Ag1 Cu1 O3 Sb1 (space group Pc), under 5 GPa by r2SCAN => conduction-band effective mass 1.92 m_0
cesium hexabromotantalate(V) (CsTaBr6) (space group C2/m) by mBEEF (remark: doubtful) => conduction-band effective mass 1.71 m_0
CsKPdSe2 (space group Imm2) by HSE06 => conduction-band effective mass 0.66 m_0
ordered In0.375Ga0.625P0.75As0.25 (space group R3m) by r2SCAN => conduction-band effective mass 0.15 m_0
Ag2 Al1 S1 Sc1 Te3 (space group P1) by r2SCAN => conduction-band effective mass 0.77 m_0
BaHfSb2O8 (space group C2/m) by LAK => conduction-band effective mass 0.46 m_0
C6H11NSe5 (space group P1), at 8 GPa by r2SCAN+D3(BJ) => conduction-band effective mass 1.05 m_0
Lu1 N4 O2 Sc1 Ta2 (space group Fmm2) by PBEsol => conduction-band effective mass 0.51 m_0
ordered ZrS1.5Se0.5 (space group Pm) by revTPSS => conduction-band effective mass 0.57 m_0
CH2ClI (space group Pna21) by LDA => conduction-band effective mass 1.56 m_0
C28H24N2O4S4 (space group P-1), under 1.5 GPa by HSE06+D3(BJ) (remark: doubtful: the cell isn't fully relaxed) => conduction-band effective mass 1.74 m_0
LiNbO3-type zinc metastannate, (11-20) in-plane biaxial strain of +1.5%, no out-of-plane cell relaxation by PBEsol => conduction-band effective mass 0.17 m_0